Calculated properties

Formula & Symmetry & Case & Functional & Remark & Result \\
\hline
monoclinic ordered ZnGa$_{0.5}$Al$_{0.5}$ & C2/m, No. 12 & under biaxial strain of +2.4% in the (001) plane & DFT (r2SCAN) & doubtful & E$_{strained}$ − E$_{unstrained}$ 4.353 meV atom⁻¹ \\
Cu2ZnSnS4 & I-42m & +1.5% uniaxial strain along [110] & MACE-MPA-0+D3(BJ) (machine-learned potential) & - & E$_{strained}$ − E$_{unstrained}$ 1.037 meV atom⁻¹; σ (uniaxial, tension positive) 1.129 GPa \\
cubic W$_{3}$Pt & Pm$\bar{3}$n, No. 223 & under biaxial strain of -1% in the (001) plane & PET-OMAD-S (machine-learned potential) & - & E$_{strained}$ − E$_{unstrained}$ 6.294 meV atom⁻¹; average in-plane stress (tensile positive) -6.626 GPa \\
cubic TiCu$_{2}$Al & Fm$\bar{3}$m, No. 225 & under biaxial strain of +1.2% in the (111) plane & MACE-MPA-0 (machine-learned potential) & - & E$_{strained}$ − E$_{unstrained}$ 3.920 meV atom⁻¹; average in-plane stress (tensile positive) 3.727 GPa \\
orthorhombic ordered InTe$_{0.5}$Se$_{0.5}$ & Fmmm, No. 69 & under biaxial strain of -0.75% in the (010) plane & DFT (PBEsol) & - & E$_{strained}$ − E$_{unstrained}$ 0.805 meV atom⁻¹; average in-plane stress (tensile positive) -0.533 GPa \\
orthorhombic SrSn$_{3}$Ti$_{4}$O$_{12}$ & Amm2, No. 38 & -1.5% [010] uniaxial strain, lateral dimensions fixed & DFT (PBEsol) & - & E$_{strained}$ − E$_{unstrained}$ 2.159 meV atom⁻¹; σ (uniaxial, tension positive) -3.152 GPa \\
Sr2AlNbO6 & Fm-3m & +2.25% biaxial strain in the (111) plane & r²SCAN+rVV10 & - & E$_{strained}$ − E$_{unstrained}$ 14.44 meV atom⁻¹; average in-plane stress (tensile positive) 8.502 GPa \\
cubic Cs$_{2}$NbI$_{6}$ & Fm$\bar{3}$m, No. 225 & under biaxial strain of -1.2% in the (110) plane & PET-OMAD-S (machine-learned potential) & - & E$_{strained}$ − E$_{unstrained}$ 1.016 meV atom⁻¹; average in-plane stress (tensile positive) -0.349 GPa \\
orthorhombic Al$_{3}$B$_{4}$P$_{5}$As$_{2}$ & Imm2, No. 44 & under biaxial strain of +1.5% in the (010) plane & DFT (PBEsol) & - & E$_{strained}$ − E$_{unstrained}$ 5.440 meV atom⁻¹; average in-plane stress (tensile positive) 3.764 GPa \\
tetragonal Os$_{4}$FeGa$_{5}$ & P4/mmm, No. 123 & +1.6% (110) biaxial strain, out-of-plane dimension fixed & DFT (PBEsol) & doubtful & E$_{strained}$ − E$_{unstrained}$ 10.57 meV atom⁻¹ \\
cubic Cs$_{2}$IrF$_{6}$ (cesium hexafluoroiridate(IV)) & Fm$\bar{3}$m, No. 225 & under biaxial strain of +2% in the (111) plane & CHGNet 0.3.0 (machine-learned potential) & - & E$_{strained}$ − E$_{unstrained}$ 0.801 meV atom⁻¹; average in-plane stress (tensile positive) 0.292 GPa \\
trigonal Sn$_{3}$Ge$_{12}$Pb & P3m1, No. 156 & +1% [11$\bar{2}$0] uniaxial strain, lateral dimensions fixed & DFT (PBEsol) & - & E$_{strained}$ − E$_{unstrained}$ 0.690 meV atom⁻¹; σ (uniaxial, tension positive) 0.983 GPa \\
tetragonal Nb$_{4}$O$_{5}$ & P4$_{2}$/nmc, No. 137 & under biaxial strain of -1.6% in the (110) plane & PET-OMat-S (machine-learned potential) & - & E$_{strained}$ − E$_{unstrained}$ 6.985 meV atom⁻¹; average in-plane stress (tensile positive) -5.534 GPa \\
tetragonal Fe$_{5}$Co$_{2}$Ni & I4/mmm, No. 139 & +2% (001) biaxial strain, out-of-plane dimension fixed & DFT (r2SCAN) & doubtful & E$_{strained}$ − E$_{unstrained}$ 10.95 meV atom⁻¹ \\
triclinic Ge$_{6}$TeSe$_{3}$S$_{2}$ & P1, No. 1 & -3% (001) biaxial strain, out-of-plane dimension fixed & DFT (PBEsol) & - & E$_{strained}$ − E$_{unstrained}$ 19.60 meV atom⁻¹; average in-plane stress (tensile positive) -4.969 GPa \\
α-sodium cobalt oxide & - & +1% [1$\bar{1}$00] uniaxial strain, lateral dimensions fixed & WC & - & E$_{strained}$ − E$_{unstrained}$ 0.910 meV atom⁻¹; σ (uniaxial, tension positive) 3.083 GPa \\
hexagonal Mg$_{3}$La$_{3}$Pt$_{2}$Pd & P$\bar{6}$2m, No. 189 & under biaxial strain of +0.5% in the (0001) plane & PET-OMat-S (machine-learned potential) & - & E$_{strained}$ − E$_{unstrained}$ 0.239 meV atom⁻¹; average in-plane stress (tensile positive) 0.319 GPa \\
rhombohedral ordered In$_{0.4}$Al$_{0.6}$P & R3m, No. 160 & +2% (0001) biaxial strain, out-of-plane dimension fixed & PET-MAD-S 1.6 (machine-learned potential) & - & E$_{strained}$ − E$_{unstrained}$ 10.01 meV atom⁻¹; average in-plane stress (tensile positive) 3.381 GPa \\
monoclinic In$_{3}$GaAl$_{2}$As$_{6}$ & Cm, No. 8 & +2.4% (001) biaxial strain, out-of-plane dimension fixed & SevenNet-l3i5 (machine-learned potential) & - & E$_{strained}$ − E$_{unstrained}$ 11.59 meV atom⁻¹; average in-plane stress (tensile positive) 2.767 GPa \\
In3PAs2 & Imm2 & +0.8% biaxial strain in the (001) plane & DFT (r2SCAN) & - & E$_{strained}$ − E$_{unstrained}$ 0.887 meV atom⁻¹; average in-plane stress (tensile positive) 0.657 GPa \\
monoclinic Sc$_{3}$Ag$_{3}$Te$_{2}$Se$_{4}$ & C2/m, No. 12 & +3.38% [001]/[010] shear strain & DFT (PBEsol) & - & E$_{strained}$ − E$_{unstrained}$ 1.537 meV atom⁻¹; σ$_{shear}$ 0.654 GPa \\
trigonal Mg$_{2}$Ti$_{4}$CN & P$\bar{3}$m1, No. 164 & -1% axial strain in the [0001] direction & PET-OMAD-S (machine-learned potential) & - & E$_{strained}$ − E$_{unstrained}$ 0.662 meV atom⁻¹; σ (uniaxial, tension positive) -1.478 GPa \\
tetragonal CdSiP$_{2}$ (cadmium silicon phosphide) & I$\bar{4}$2d, No. 122 & under biaxial strain of +1.5% in the (001) plane & MACE-MPA-0 (machine-learned potential) & - & E$_{strained}$ − E$_{unstrained}$ 2.853 meV atom⁻¹; average in-plane stress (tensile positive) 1.371 GPa \\
Ag2HgGeSOTe2 & P1 & +1% biaxial strain in the (001) plane, other dimensions held & DFT (r2SCAN) & doubtful: it relaxed to a cell whose proportions differ from the given one's by over 8% & E$_{strained}$ − E$_{unstrained}$ 1.017 meV atom⁻¹; average in-plane stress (tensile positive) 0.786 GPa \\